| compound | space group | method | remark | E<sub>f</sub> [eV/atom] |
|---|---|---|---|---|
| MoCr<sub>2</sub>N<sub>3</sub> | No. 71 | r2SCAN | doubtful: it includes the strain energy of another functional's geometry | -0.61 |
| Li<sub>2</sub>ReCl<sub>6</sub> | No. 148 | rSCAN | not the ground state; doubtful: it includes the strain energy of another functional's geometry | -1.37 |
| Rb2PdNi3O6 | C2/m | PBE+U | - | -1.16 |
| Sr2PtWO6 | I4/m | PBE | - | -2.14 |
| TiHfN<sub>2</sub> | No. 12 | PBEsol | - | -1.93 |
| VNb<sub>2</sub>Ti<sub>2</sub>N<sub>5</sub> | No. 160 | PBEsol | doubtful: it includes the strain energy of another functional's geometry | -1.71 |
| Pd2GeSi | P21/m | PET-OMat-S (machine-learned potential) | - | -0.49 |
| Cd2SnGeO6 | R3 | LAK | doubtful: it includes the strain energy of another functional's geometry | -1.76 |
| AuCs<sub>3</sub>S | No. 194 | PBE | doubtful: it includes the strain energy of another functional's geometry | -0.64 |
| rocksalt germanium carbide | No. 225 | PET-OMAD-S (machine-learned potential) | doubtful: it includes the strain energy of another functional's geometry | 1.15 |
| TiSnBa<sub>2</sub>O<sub>6</sub> | No. 25 | LDA | doubtful: it includes the strain energy of another functional's geometry | -3.04 |
| Hf<sub>2</sub>Si<sub>3</sub>C<sub>5</sub> | No. 160 | LDA | doubtful: it includes the strain energy of another functional's geometry | -0.03 |
| AlIn<sub>7</sub>As<sub>6</sub>Sb<sub>2</sub> | No. 6 | r2SCAN | - | -0.35 |
| RuNiSi4 | R-3m | AM05 | - | -0.44 |
| LaBCO | No. 47 | PBE | - | -1.79 |
| VCr<sub>3</sub>Tl<sub>2</sub>O<sub>8</sub> | No. 166 | PBE+U | - | -1.92 |